Calculated properties

r²SCAN gives Pt2SO in Fmmm, No. 69 an average distance from O to its 4 nearest neighbors of 2.163 Å.
GGA-PBEsol gives Ti2SO2 in C2 an average distance from O to its 4 nearest neighbors of 2.102 Å and an average distance from S to its 4 nearest neighbors of 2.338 Å.